Computed values

[r²SCAN with HSE06 band edges] zincblende Ge₀.₅Si₀.₅ (No. 216), palladium at the silicon position (PdSi) (remark: a further charge may be stable): highest stable charge = 0.00 e, lowest stable charge = -1 e
[PBEsol + Boltzmann transport with a constant relaxation time] LaAu (No. 62), structure optimized with r2SCAN, axes chosen so that a > c > b (remark: the same calculation in r2SCAN missed its lab check on Hall coefficients for a constant mean free path; a component's sign depends on the scattering that is assumed): ordinary weak-field Hall coefficient at 295 K (negative if electron-like) (field along a) = 6.64 ×10⁻¹⁰ m³/C, ordinary weak-field Hall coefficient at 295 K (negative if electron-like) (field along b) = -2.71 ×10⁻¹⁰ m³/C, ordinary weak-field Hall coefficient at 295 K (negative if electron-like) (field along c) = -8.17 ×10⁻¹⁰ m³/C, ordinary weak-field Hall coefficient at 295 K (negative if electron-like) (averaged over directions) = -1.41 ×10⁻¹⁰ m³/C
[HSE06 on r²SCAN geometries] InGaZnO₄ (amorphous), Zn atom (bonded to 5 O; 3.51 Å from the defect) at an O vacancy (charge +2; the missing O was bonded to 1 In, 2 Ga and 1 Zn; nearest metals Ga at 2.3 Å, In at 2.4 Å, Ga at 2.5 Å, Ga at 2.8 Å and Zn at 2.9 Å) (remark: such values missed their lab check; a learned potential made the glass; the sign means little, as η is near 1): quadrupole coupling C_Q of ⁶⁷Zn = 19.8 MHz
[HSE06-D3(BJ)//r²SCAN+rVV10] α-cristobalite SiO₂(101) surface with 4.9 single silanols/nm², etch step (*O)3SiCl + HCl(g) → (*O)2SiCl2 + *OH (HCl breaking the Si-O back bond), lateral cell size: 1.63 nm² (remark: r2SCAN+rVV10 missed its lab check on barriers): activation barrier (from the adsorbed state) = 1.72 eV, transition-state energy (relative to the separated reactants) = 1.36 eV, reverse barrier = 0.47 eV
[rev-vdW-DF2] CH₃C(CH₂)OH(a) → CH₃C(CH)OH(a) + H(a) on the Mo(110) facet (remark: not checked against measurements): reaction energy (each species adsorbed separately) = -0.57 eV
[r2SCAN] Si(100)-(2×1), with one Cl on each dimer atom, then modified (Cl replaced by F: 6.8 per nm²), recoil ejection of F from the surface, kick along the outward normal to the F atom, which has 1 F-Si bond to the surface and is outermost, 1.18 nm² cell at 0 K (remark: this method missed its lab check on differences between elements' cohesive energies): frozen-atom removal energy (to take neutral F far away with every atom frozen) = 5.72 eV
[PBEsol] cobalt (No. 194), free-standing (10-10) nanofilm (thickness 0.64 nm), 6 atomic layers, both surfaces Co-terminated and cleaved 0.71 Å above the next layer, T = 300 K, transport along [0001] (remark: not checked against measurements): ballistic conductance per width (Fermi level shifted by -0.2 eV) = 8.38 G₀/nm, ballistic conductance per width (Fermi level shifted by -0.1 eV) = 8.04 G₀/nm, ballistic conductance per width (Fermi level shifted by +0.1 eV) = 7.55 G₀/nm, ballistic conductance per width (Fermi level shifted by +0.2 eV) = 9.48 G₀/nm
[LAK on r²SCAN geometries] a-InGaZnO (In:Ga:Zn = 5:1:3), O atom (bonded to 3 In at 2.05 to 2.11 Å), sample 4, generated by quenching, no defect introduced (remark: such values missed their lab check; a learned potential made the glass): quadrupole coupling C_Q of ¹⁷O = 5.46 MHz
[r²SCAN+rVV10] SiMe3Cl adsorbed on Ge(100)-(2×1), with one OH and one H on each dimer, and every OH on the same side of the row, molecular adsorption, coverage 0.78 nm⁻² (remark: not checked against measurements; at best metastable, as a reacted form is lower in r2SCAN+rVV10): adsorption energy (negative if bound) = -0.53 eV
[rev-vdW-DF2] the reaction Ni(dmap)* + O* → Ni(CH3N(CH3)CH2C(CH3)O)* + OH* on Ni(111), dmap: 1-dimethylamino-2-propoxide: C-H distance in the transition state (breaking bond) = 1.53 Å, H-O distance in the transition state (forming bond) = 1.10 Å, magnitude of the transition state's imaginary frequency (rigid slab) = 768 cm-1, net Bader charge on the adsorbate in the transition state = -0.58 e, zero-point correction to the forward barrier = -0.18 eV
[r²SCAN+rVV10 on rescaled rev-vdW-DF2 geometries] Mg_Si in CoSi(100) (Co/Si-terminated, site depth 4.4 Å) (remark: the same calculation in rev-vdW-DF2 missed its lab check on pure metals; the slab may have a lower magnetic state; the clean slab may be magnetic): substitution energy (Mg taken from solid Mg, Si returned to solid Si) = 1.51 eV
[optB88-vdW//rev-vdW-DF2] titanium disilicide (No. 70), (111) surface, outer planes as cut: Ti/Ti/Si/Si at depths of 0.0/0.9/1.3/2.2 Å, axes: 4.8 × 8.3 × 8.5 Å (remark: not checked against measurements): work function = 3.4 eV [experiment: TiSi2 (Fddd): work function = 4 eV]
[r2SCAN] cobalt disilicide (No. 225), free-standing (111) nanofilm (thickness 1.23 nm), 12 atomic planes, both sides ending in Si 0.77 Å above the adjacent Co plane as cut, ordered F overlayer adsorbed on the upper side at 8.2 atoms nm⁻², current in the [1-21] direction at 300 K (remark: not checked against measurements): ballistic conductance per width (Fermi level shifted by -0.2 eV) = 12.1 G₀/nm, ballistic conductance per width (Fermi level shifted by -0.1 eV) = 12.1 G₀/nm, ballistic conductance per width (Fermi level shifted by +0.1 eV) = 9.89 G₀/nm, ballistic conductance per width (Fermi level shifted by +0.2 eV) = 8.70 G₀/nm
[PBE0-D3(BJ)//ωB97X-D3(BJ)] gas-phase dissociative electron attachment e⁻ + GeMe4 → GeMe3 + CH3⁻ (remark: not checked against measurements): thermochemical threshold energy at 0 K = 3.42 eV
[HISS] m-hafnia, sodium at the hafnium position (NaHf), μ_tot(q = 0) = 1 μB, μ_tot(q = -1) = 0 μB, q = 0 in a metastable atomic configuration (remark: the host also self-traps holes; from an extrapolated curve; such barriers missed their lab check, and real ones can be far lower): classical capture barrier from the configuration-coordinate curves (hole capture at charge -1) = 0.00 eV
[r2SCAN] polar orthorhombic (Pca21) ZrO₂ with In on 12.5% of the cation sites and compensating vacancies on 3.12% of the O sites, zero external stress, one special quasi-random Zr₂₈In₄O₆₂ cell, domain-wall-free switching with interchange of the spacer and polar layers (remark: not checked against measurements): switching barrier = 40.0 meV per formula unit, energy of the reversed state relative to the start, with the dopants left in place = 25.3 meV per formula unit, spontaneous polarization (half the charge switched along c) = 41.4 μC/cm²
[TASK on r²SCAN geometries] Be-doped InGaZnO₄ (R3m, 25% of Zn sites substituted, 3.1×10²¹ cm⁻³), ordered uncharged dopants in a crystal with separate gallium and zinc layers, r2SCAN-optimized lattice of the undoped material, spin-orbit effects ignored (remark: not checked against measurements): dopant scattering potential for electrons (rms matrix element times cell volume, between states 1.12 Å⁻¹ apart and 2.69 eV from the band edge) = 21 eV Å³
[HSE06 on r²SCAN geometries] silicon carbide (No. 186), V_Si at the C-core 90° Shockley partial dislocation on the basal plane, 4H polytype, Burgers vector 1/3⟨1-100⟩, line along ⟨11-20⟩, glide plane (0001), core structure: glide set, with the double-period reconstruction, one defect per 12.3 Å of line (remark: not checked against measurements; a neighbour fills the vacancy at the core or in the bulk): transition level above the bulk valence band (+2/+1, in the bulk) = 1.31 eV, transition level above the bulk valence band (+1/-1, in the bulk) = 2.05 eV, transition level above the bulk valence band (-1/-2, in the bulk) = 2.41 eV, transition level above the bulk valence band (-2/-3, in the bulk) = 2.68 eV
[r2SCAN] amorphous In-Ga-Zn oxide (In:Ga:Zn = 3:1:2), Zn atom (bonded to 4 O; 3.86 Å from the defect) at interstitial H (charge +1; as a hydroxyl; nearest metals Zn at 2.2 Å, Ga at 2.5 Å, Ga at 2.8 Å, Zn at 2.8 Å and In at 3.0 Å) (remark: not checked against measurements; a learned potential made the glass; without the cell's charged background, about 0.2 eV higher per unit of positive charge; with the core hole its sign may differ): initial-state Zn 1s binding-energy shift (relative to its element's mean in the defect-free film) = 0.16 eV, initial-state Zn 1s binding-energy shift (relative to the same atom without the defect) = -0.14 eV
[PBEsol ΔSCF on r²SCAN+rVV10 geometries] clean α-Al₂O₃(0001) surface, C atom (in C4H12NSi; bonded to 3 H and C; one of 2 alike) of reacted SiH3(NEt2) (split into C4H12NSi (on Al and O) and H (on Al)), coverage 0.73 × 10¹⁴ cm⁻² (remark: its lab check passed, but had no case like this; other products may be lower): core-level C 1s binding energy (from the vacuum level of the adsorbate-free surface, calibrated to one measured line) = 290.01 eV
[TASK] interstitial-type H defect near the boundary of non-crystalline Hf₀.₅Zr₀.₅O₂ on non-crystalline SiO₂, site in a-Hf₀.₅Zr₀.₅O₂ at 4.5 Å from interface no. 1, bound to 1 O in the +2 state and to 1 Hf plus 1 Zr in the -2 state (remark: one site in one model; the H stays a proton, with its electrons on the stack's own atoms; the same calculation in HSE06 missed its lab check): effective correlation energy U (charge +1) = 5.31 eV
[r2SCAN] w-AlN:Sc with Sc at 16.7% of cation sites, (0001) thin film, in-plane biaxial strain +1%, one Al₄₀Sc₈N₄₈ quasirandom supercell, homogeneous ferroelectric switching along the path through the planar h-BN-like configuration (remark: not checked against measurements): switching barrier = 267.6 meV per formula unit, energy of the reversed state relative to the start, with the dopants left in place = 0.9 meV per formula unit
[ωB97M-V/SMD//B3LYP-D4 with no outer waters] the aqueous conversion of [Cu(NO3)(H2O)3] (tetrahedral, singlet, ligand bound by 1 O) to [Cu(NO3)(H2O)] (linear, singlet, ligand bound by 1 O), balanced by liquid water; ligand, in any protonation state: nitrate (remark: not checked against measurements): standard Gibbs energy change at 25 °C = -9.6 kJ/mol
[DD-PBE0 on r²SCAN+rVV10 geometries] periodic stack of TiO₂ and SiO₂ (100) layers sharing one rutile lattice, P2/m phase, 3/1 cation-layer periodicity, no external stress (remark: not checked against measurements): calculated band gap = 2.9 eV